First-principles data

compound  system  method  remark  result
hydrogen-terminated Si(001)-2×1 surface  reaction SiH3CH3(g) + H* → SiH2CH3* + H2(g) (exchange with a surface group; the two bonds swap partners) at a surface Ge atom next to Ge, 2.36 nm² cell  r2SCAN+rVV10  -  final length of the Si-Ge bond formed in the reaction 2.38 Å
clean, fully strained Si₀.₇₅Ge₀.₂₅(001)-2×1, lattice-matched in plane to Si (strain −1.0%)  reaction SiH4(g) → SiH3* + H* (dissociative adsorption) at the two atoms of one dimer (bare Ge and bare Ge), 2.36 nm² cell  r2SCAN+rVV10  one random arrangement of the alloy  Si–Ge distance for the bond formed in the reaction, in the product 2.37 Å; H–Ge distance for the bond formed in the reaction, in the product 1.54 Å
H-covered Ge(001)-2×1  reaction SiH4(g) + H* → SiH3* + H2(g) (exchange with a surface group; the molecule's Si atom gives one of its own H atoms to the leaving group, and takes the surface's) at a surface Ge atom, 2.56 nm² cell  r2SCAN+rVV10  -  Si–Ge distance for the bond formed in the reaction, in the product 2.37 Å; Si–H distance for the bond formed in the reaction, in the product 1.49 Å